{"compound": "amorphous SiO2 surface with an OH density of 4.1 nm⁻²", "system": "reaction O-[C6H15Si]* + MoCl5 → O-MoCl4* + [C6H15Si]Cl at a full inhibitor layer of (tert-butyl)(dimethylamino)dimethylsilane (bound by SiMe2(tBu)(NMe2) + H* → SiC6H15* + C2H7N; 2.1 per nm²), less one molecule per cell,, 1.45 nm² supercell", "method": "HSE06-D3(BJ)//r2SCAN+rVV10", "remark": "not checked against measurements; one patch of a glass that a learned potential made; the slab has a lower form", "transition-state energy relative to the separated reactants [eV]": 1.09, "activation energy Ea referenced to the adsorbed state [eV]": 1.96, "adsorbed-product state energy with respect to the isolated reactants [eV]": -0.60, "ΔE, separated reactants → separated products [eV]": 0.13}
{"compound": "bare Ru(0001) surface", "system": "reaction Ru(EtCp)(dmpd) → C14H19Ru* + H* (by C-H scission; Ru(EtCp)(dmpd) = (2,4-dimethylpentadienyl)(ethylcyclopentadienyl)ruthenium) at a full inhibitor layer of butanethiol (bound by BuSH → C4H9S* + ½ H2; 5.7 per nm²), less one molecule per cell,, 1.57 nm² supercell", "method": "rev-vdW-DF2//r2SCAN+rVV10", "remark": "not checked against measurements; a higher saddle may lie on the way", "transition-state energy relative to the separated reactants [eV]": 2.22, "activation energy Ea referenced to the adsorbed state [eV]": 2.78, "ΔETS, inhibited minus uninhibited surface, each at its best site [eV]": 3.39}
{"compound": "a-Si3N4 slab terminated by NH2 (4.3 nm⁻²) and NH (4.3 nm⁻²)", "system": "reaction Ru(tmm)(CO)3 → Ru(tmm)(CO)2* + CO (Ru(tmm)(CO)3 = tricarbonyl(trimethylenemethane)ruthenium) at a full inhibitor layer of methanesulfonic acid (bound by MeSO3H + NH2* → CH3SO3* + NH3; 3.4 per nm²), 1.16 nm² supercell", "method": "r2SCAN+rVV10", "remark": "not checked against measurements; from a constrained structure, not a true saddle; its edge-sharing tetrahedra may be unusually reactive; one patch of a glass that a learned potential made; the slab has a lower form", "transition-state energy relative to the separated reactants [eV]": 3.24, "activation energy Ea referenced to the adsorbed state [eV]": 3.91, "ΔETS, inhibited minus uninhibited surface, each at its best site [eV]": 2.32}